Simulation summary

Task: estimate the r2SCAN+rVV10 result for Hf₅Si₃N [P6₃/mcm, hexagonal].
Answer: crystal density 11.39 g/cm3, E_hull (compound itself excluded from the hull) -17 meV per atom, cohesive energy (E_coh) 6.99 eV/atom and N(EF) 0.30 per eV per atom

Q: What does r2SCAN give for PON [I2₁2₁2₁, orthorhombic]?
A: The crystal density is 2.72 g/cm3, the E_hull (compound itself excluded from the hull) is -56 meV per atom and the cohesive energy (E_coh) is 4.96 eV/atom.

Q: What does r2SCAN give for the barium platinum hydride Ba₂PtH₄ [I4/mmm, tetragonal]?
A: The crystal density is 6.00 g/cm3, the E_hull (compound itself excluded from the hull) is 66 meV per atom, the cohesive energy (E_coh) is 3.36 eV/atom and the N(EF) is 0.39 per eV per atom.

Task: estimate the r2SCAN result for the strontium silicide SrSi₂ [P6/mmm, hexagonal].
Answer: crystal density 3.50 g/cm3, E_hull (compound itself excluded from the hull) 65 meV per atom, cohesive energy (E_coh) 4.07 eV/atom and N(EF) 0.58 per eV per atom
When SrSi2 (phase not stated) is measured, the density is 3.35 g/cm³ (cubic).

Q: What does r2SCAN give for the rubidium lutetium fluoride RbLuF₄ [Cmcm, orthorhombic]?
A: The crystal density is 4.74 g/cm3 and the cohesive energy (E_coh) is 5.34 eV/atom.

Task: estimate the r2SCAN result for LiCdSb [F-43m].
Answer: crystal density 5.49 g/cm3, E_hull (compound itself excluded from the hull) 80 meV per atom and cohesive energy (E_coh) 2.13 eV/atom

Task: estimate the r2SCAN result for Na2CuAu3 [R-3m].
Answer: crystal density 10.33 g/cm3, E_hull (compound itself excluded from the hull) 0 meV per atom and N(EF) 0.24 per eV per atom

Task: estimate the r2SCAN result for the rubidium sodium tantalum sulfide RbNa₂TaS₄ [I4̄2m, tetragonal].
Answer: crystal density 3.24 g/cm3, E_hull (compound itself excluded from the hull) 13 meV per atom and cohesive energy (E_coh) 4.23 eV/atom

Task: estimate the PBEsol result for the barium thorium titanium oxide Ba₄ThTi₃O₁₂ [R3m, rhombohedral].
Answer: crystal density 6.49 g/cm3

Task: estimate the r2SCAN+rVV10 result for UO2Br2 [Cmmm].
Answer: crystal density 5.73 g/cm3, E_hull (compound itself excluded from the hull) 70 meV per atom and cohesive energy (E_coh) 5.23 eV/atom

Q: What does r2SCAN+D4 give for LiIO3 [P63]?
A: The crystal density is 4.63 g/cm3 and the E_hull (compound itself excluded from the hull) is -63 meV per atom.
Experimentally, it has a density of 4.502 g/cm³ (305 K).

Q: What does r2SCAN give for the hafnium iron phosphide HfFe₄P₁₂ [Im3̄, cubic]?
A: The crystal density is 5.60 g/cm3, the E_hull (compound itself excluded from the hull) is 86 meV per atom, the cohesive energy (E_coh) is 4.29 eV/atom and the N(EF) is 0.05 per eV per atom.

Q: What does r2SCAN give for Pb3V4O13 [P3]?
A: The crystal density is 5.37 g/cm3, the E_hull (compound itself excluded from the hull) is 48 meV per atom and the cohesive energy (E_coh) is 5.40 eV/atom.

Task: estimate the r2SCAN result for the calcium zirconium selenide CaZr₂Se₄ [P2/m, monoclinic].
Answer: crystal density 5.13 g/cm3, E_hull (compound itself excluded from the hull) 50 meV per atom, cohesive energy (E_coh) 5.12 eV/atom and N(EF) 0.42 per eV per atom

Task: estimate the r2SCAN result for Na3LaOBr4 [P4/nmm].
Answer: crystal density 4.00 g/cm3, E_hull (compound itself excluded from the hull) 10 meV per atom and cohesive energy (E_coh) 4.00 eV/atom

Q: What does r2SCAN give for Mg₃CaSi₄P₈ [P4̄, tetragonal]?
A: The crystal density is 2.29 g/cm3, the E_hull (compound itself excluded from the hull) is 55 meV per atom and the cohesive energy (E_coh) is 3.86 eV/atom.